Formula  Symmetry  Case  lab value  Method  Result
triclinic V<sub>5</sub>MgO<sub>10</sub>  #1  -  -  r2SCAN+U  calculated bandgap energy 0.63 eV
rhombohedral GaFeBi<sub>2</sub>O<sub>6</sub>  #146  -  -  DFT (r2SCAN)  calculated bandgap energy 1.75 eV
wolframite WNiO<sub>4</sub>  -  -  -  DFT (r2SCAN)  magnetization M 0.00 Bohr magnetons per atom
YCoAl2  Cmcm  -  -  DFT (r2SCAN)  bulk modulus B<sub>0</sub> 95 GPa
monoclinic Bi<sub>3</sub>LaTe<sub>6</sub>  #11  -  -  r2SCAN+rVV10  mean atomic volume 35.6 A^3/atom
orthorhombic Mo<sub>2</sub>Cu<sub>3</sub>O<sub>9</sub>  #62  -  -  r2SCAN+U+rVV10  magnetization M 0.00 Bohr magnetons per atom
triclinic C<sub>20</sub>H<sub>4</sub>B<sub>2</sub>F<sub>10</sub>  #2  -  -  G0W0 from r2SCAN  calculated E<sub>g</sub>,dir − E<sub>g</sub> (G0W0, no excitonic effects) 0.00 eV
phase Egg (AlSiO<sub>4</sub>H)  -  (10-2) facet  -  r2SCAN+rVV10  surface energy σ 1.51 J/m^2
cubic ordered CaSe<sub>0.25</sub>S<sub>0.75</sub>  #221  -  -  the RPA on formation and cohesion (on r2SCAN's orbitals)  RPA cohesive energy 4.50 eV/atom; formation energy E<sub>f</sub> at the RPA level -2.40 eV/atom
wulfenite (MoPbO<sub>4</sub>)  #88  -  bulk modulus = 64 GPa (scheelite type, 298 K, K' fixed at 4)  DFT (r2SCAN)  bulk modulus B<sub>0</sub> 76 GPa
chalcopyrite ZnSiAs<sub>2</sub>  -  -  smallest direct gap = 2.12 eV (chalcopyrite, 300 K, A transition, pseudodirect material)  hybrid DFT (HSE06)  calculated direct gap E<sub>g</sub>^dir 1.75 eV
CsCrN2  Fd-3m  -  -  r2SCAN+DMFT at 600 K, paramagnetic  m*/m<sub>band</sub> (DMFT) 1.22; coefficient of the T-linear electronic heat capacity per formula unit in DMFT 4.7 mJ/(mol K²); DMFT local moment μ<sub>loc</sub> (instantaneous) 1.772 μ_B; long-lived local magnetic moment (DMFT) 0.20 μ_B; PM-state E<sub>gap</sub> (DMFT) 0.0 eV